DFT results

Compound  Space group  Functional  Result
Ca$_3$In$_3$Ga  C2/m  DFT-r2SCAN  electrons per atom (filled shells, Ga 4p) 2.7; band centre from the Fermi level (filled shells, Ga 4p) -2.53 eV
Ca$_5$In  P4/mmm  DFT-r2SCAN  electrons per atom (filled shells, In 5s) 1.7; band centre from the Fermi level (filled shells, In 5s) -5.19 eV; electrons per atom (filled shells, In 5p) 3.1; band centre from the Fermi level (filled shells, In 5p) -1.39 eV
YNi$_2$Ga$_2$  I4/mmm  DFT-r2SCAN  electrons per atom (filled shells, Y 4d) 2.0; band centre from the Fermi level (filled shells, Y 4d) -2.50 eV; electrons per atom (filled shells, Ni 3d) 8.8; band centre from the Fermi level (filled shells, Ni 3d) -2.09 eV; electrons per atom (filled shells, Ga 4s) 1.2; band centre from the Fermi level (filled shells, Ga 4s) -7.00 eV
GeO  I4/m  r2SCAN+rVV10  electrons per atom (filled shells, Ge 4s) 1.5; band centre from the valence band top (filled shells, Ge 4s) -5.56 eV; electrons per atom (filled shells, Ge 4p) 1.4; band centre from the valence band top (filled shells, Ge 4p) -3.79 eV; electrons per atom (filled shells, O 2p) 4.9; band centre from the valence band top (filled shells, O 2p) -5.01 eV
ScZrFeSi2  C2/m  DFT-r2SCAN  electrons per atom (filled shells, Sc 3d) 1.9; band centre from the Fermi level (filled shells, Sc 3d) -2.07 eV; electrons per atom (filled shells, Zr 4d) 3.2; band centre from the Fermi level (filled shells, Zr 4d) -1.86 eV; electrons per atom (filled shells, Fe 3d) 6.9; band centre from the Fermi level (filled shells, Fe 3d) -2.26 eV
ε-Cu$_3$Sb  Pmmn  DFT-r2SCAN  electrons per atom (filled shells, Cu 3d) 9.8; band centre from the Fermi level (filled shells, Cu 3d) -3.47 eV; electrons per atom (filled shells, Sb 5s) 1.7; band centre from the Fermi level (filled shells, Sb 5s) -10.09 eV; electrons per atom (filled shells, Sb 5p) 4.0; band centre from the Fermi level (filled shells, Sb 5p) -4.42 eV
CsRb$_4$CuO$_2$Se  P4/mmm  r2SCAN+rVV10  electrons per atom (filled shells, Cs 5p) 5.9; band centre from the valence band top (filled shells, Cs 5p) -9.31 eV; electrons per atom (filled shells, Rb 4p) 6.0; band centre from the valence band top (filled shells, Rb 4p) -11.81 eV; electrons per atom (filled shells, Cu 3d) 9.5; band centre from the valence band top (filled shells, Cu 3d) -1.88 eV
BaCaGa$_2$Si$_2$  P6$_3$/mmc  DFT-r2SCAN  electrons per atom (filled shells, Si 3p) 3.3; band centre from the Fermi level (filled shells, Si 3p) -3.05 eV
La$_2$Pd$_3$Al$_4$Ge  P$\bar{4}$m2  DFT-r2SCAN  electrons per atom (filled shells, Al 3p) 2.0; band centre from the Fermi level (filled shells, Al 3p) -2.76 eV; electrons per atom (filled shells, Ge 4s) 1.3; band centre from the Fermi level (filled shells, Ge 4s) -8.89 eV; electrons per atom (filled shells, Ge 4p) 2.9; band centre from the Fermi level (filled shells, Ge 4p) -3.55 eV
CuGaAl2  P4/mmm  DFT-r2SCAN  electrons per atom (filled shells, Al 3p) 2.2; band centre from the Fermi level (filled shells, Al 3p) -4.48 eV
KLiRuF$_6$  P312  DFT-r2SCAN  electrons per atom (filled shells, K 3p) 6.0; band centre from the valence band top (filled shells, K 3p) -12.13 eV; electrons per atom (filled shells, Ru 4d) 5.6; band centre from the valence band top (filled shells, Ru 4d) -4.12 eV; electrons per atom (filled shells, F 2p) 5.6; band centre from the valence band top (filled shells, F 2p) -4.82 eV
Y$_3$Ni$_4$Ge$_2$Si$_2$  Immm  DFT-r2SCAN  electrons per atom (filled shells, Y 4d) 2.3; band centre from the Fermi level (filled shells, Y 4d) -2.74 eV; electrons per atom (filled shells, Ni 3d) 8.9; band centre from the Fermi level (filled shells, Ni 3d) -1.94 eV; electrons per atom (filled shells, Ge 4s) 1.3; band centre from the Fermi level (filled shells, Ge 4s) -8.65 eV
Cs7Au5H2  Immm  DFT-r2SCAN  electrons per atom (filled shells, Cs 5p) 6.0; band centre from the Fermi level (filled shells, Cs 5p) -10.96 eV; electrons per atom (filled shells, Au 5d) 9.9; band centre from the Fermi level (filled shells, Au 5d) -4.30 eV; electrons per atom (filled shells, H 1s) 1.4; band centre from the Fermi level (filled shells, H 1s) -5.94 eV
Sr2FeSnO6  #225  r2SCAN+U  electrons per atom (filled shells, O 2p) 5.2; band centre from the Fermi level (filled shells, O 2p) -2.47 eV
Cs3Sr2US6  #12  r2SCAN+rVV10  electrons per atom (filled shells, Cs 5p) 6.0; band centre from the valence band top (filled shells, Cs 5p) -8.32 eV; electrons per atom (filled shells, U 6d) 2.7; electrons per atom (filled shells, U 5f) 2.8; band centre from the valence band top (filled shells, U 5f) -0.81 eV; electrons per atom (filled shells, S 3p) 5.0
VFe4Ga  Cmmm  DFT-r2SCAN  electrons per atom (filled shells, V 3d) 3.9; band centre from the Fermi level (filled shells, V 3d) -2.30 eV; electrons per atom (filled shells, Fe 3d) 6.8; band centre from the Fermi level (filled shells, Fe 3d) -2.63 eV; electrons per atom (filled shells, Ga 4s) 1.3; band centre from the Fermi level (filled shells, Ga 4s) -7.73 eV
Sc3Te2Se  C2/m  DFT-r2SCAN  electrons per atom (filled shells, Sc 3d) 2.0; band centre from the Fermi level (filled shells, Sc 3d) -2.75 eV; electrons per atom (filled shells, Te 5s) 1.7; band centre from the Fermi level (filled shells, Te 5s) -12.66 eV; electrons per atom (filled shells, Te 5p) 4.7; band centre from the Fermi level (filled shells, Te 5p) -4.26 eV
TiNi$_6$Al  P4/mmm  DFT-r2SCAN  electrons per atom (filled shells, Ti 3d) 3.0; band centre from the Fermi level (filled shells, Ti 3d) -2.74 eV; electrons per atom (filled shells, Ni 3d) 8.9; band centre from the Fermi level (filled shells, Ni 3d) -2.05 eV; electrons per atom (filled shells, Al 3p) 2.5; band centre from the Fermi level (filled shells, Al 3p) -4.34 eV
TaWMo$_2$  P4/mmm  DFT-r2SCAN  electrons per atom (filled shells, Ta 5d) 3.9; band centre from the Fermi level (filled shells, Ta 5d) -2.37 eV; electrons per atom (filled shells, W 5d) 4.8; band centre from the Fermi level (filled shells, W 5d) -2.76 eV; electrons per atom (filled shells, Mo 4d) 5.3; band centre from the Fermi level (filled shells, Mo 4d) -2.50 eV
HgAs$_2$S$_4$  C2/m  r2SCAN+rVV10  electrons per atom (filled shells, Hg 5d) 9.9; band centre from the valence band top (filled shells, Hg 5d) -6.75 eV; electrons per atom (filled shells, As 4s) 1.9; band centre from the valence band top (filled shells, As 4s) -9.82 eV; electrons per atom (filled shells, As 4p) 2.6; electrons per atom (filled shells, S 3p) 4.5
Bi(HSeO3)(SeO3)  Cc  r2SCAN+rVV10  electrons per atom (filled shells, Se 4p) 2.1; band centre from the valence band top (filled shells, Se 4p) -4.62 eV; electrons per atom (filled shells, O 2p) 4.9; band centre from the valence band top (filled shells, O 2p) -2.61 eV
Cs$_2$KLuSb$_2$  Ibam  r2SCAN+rVV10  electrons per atom (filled shells, Cs 5p) 6.0; band centre from the valence band top (filled shells, Cs 5p) -9.58 eV; electrons per atom (filled shells, K 3p) 6.0; band centre from the valence band top (filled shells, K 3p) -14.55 eV; electrons per atom (filled shells, Lu 5d) 1.9; electrons per atom (filled shells, Lu 4f) 14
K$_2$AgAsBr$_6$  R$\bar{3}$  r2SCAN+rVV10  electrons per atom (filled shells, K 3p) 6.0; band centre from the valence band top (filled shells, K 3p) -13.26 eV; electrons per atom (filled shells, Ag 4d) 9.9; band centre from the valence band top (filled shells, Ag 4d) -3.01 eV; electrons per atom (filled shells, As 4s) 2.0; band centre from the valence band top (filled shells, As 4s) -10.18 eV
SrRh$_2$GaSn  P4/nmm  DFT-r2SCAN  electrons per atom (filled shells, Rh 4d) 8.6; band centre from the Fermi level (filled shells, Rh 4d) -2.44 eV; electrons per atom (filled shells, Ga 4s) 1.3; band centre from the Fermi level (filled shells, Ga 4s) -6.70 eV; electrons per atom (filled shells, Ga 4p) 2.0; band centre from the Fermi level (filled shells, Ga 4p) -3.18 eV
Y$_2$GaSe  Cmcm  DFT-r2SCAN  electrons per atom (filled shells, Se 4p) 4.6; band centre from the Fermi level (filled shells, Se 4p) -4.82 eV
KNaThCl$_6$  P$\bar{3}$1c  r2SCAN+rVV10  electrons per atom (filled shells, K 3p) 6.0; band centre from the valence band top (filled shells, K 3p) -10.66 eV; electrons per atom (filled shells, Th 6d) 2.0; electrons per atom (filled shells, Th 5f) 0.6; band centre from the valence band top (filled shells, Th 5f) -0.54 eV; electrons per atom (filled shells, Cl 3p) 5.5
MgZn3F8  Cm  DFT-r2SCAN  electrons per atom (filled shells, Zn 3d) 10; band centre from the valence band top (filled shells, Zn 3d) -2.97 eV; electrons per atom (filled shells, F 2p) 5.8; band centre from the valence band top (filled shells, F 2p) -2.69 eV
ScZr$_3$Rh$_4$  Pmmm  DFT-r2SCAN  electrons per atom (filled shells, Sc 3d) 1.7; band centre from the Fermi level (filled shells, Sc 3d) -2.80 eV; electrons per atom (filled shells, Zr 4d) 2.9; band centre from the Fermi level (filled shells, Zr 4d) -3.08 eV; electrons per atom (filled shells, Rh 4d) 8.3; band centre from the Fermi level (filled shells, Rh 4d) -3.22 eV
MnPd$_9$Cu$_2$  P4/mmm  DFT-r2SCAN  electrons per atom (filled shells, Mn 3d) 5.4; band centre from the Fermi level (filled shells, Mn 3d) -2.92 eV; electrons per atom (filled shells, Pd 4d) 9.3; band centre from the Fermi level (filled shells, Pd 4d) -2.69 eV; electrons per atom (filled shells, Cu 3d) 9.8; band centre from the Fermi level (filled shells, Cu 3d) -2.09 eV
Ra(H2S)(SH)2  Pmc21  r2SCAN+rVV10  electrons per atom (filled shells, H 1s) 0.6; band centre from the valence band top (filled shells, H 1s) -5.27 eV; electrons per atom (filled shells, S 3p) 4.9; band centre from the valence band top (filled shells, S 3p) -1.73 eV
YRh$_4$Sn$_6$  I$\bar{4}$2m  DFT-r2SCAN  electrons per atom (filled shells, Sn 5p) 2.5; band centre from the Fermi level (filled shells, Sn 5p) -3.64 eV
C$_{17}$H$_{11}$Cl$_3$N$_2$O$_3$  P$\bar{1}$  r2SCAN+rVV10  electrons per atom (filled shells, N 2p) 3.3; band centre from the valence band top (filled shells, N 2p) -4.85 eV; electrons per atom (filled shells, Cl 3p) 5.1; band centre from the valence band top (filled shells, Cl 3p) -3.14 eV